Computed values

formula, space group, system, method, remark, formation energy [eV/atom]
MnFeAu4Pd3, P-1, P-1 order with 100% unlike pairs, HSE, doubtful: it includes the strain energy of another functional's geometry, -0.32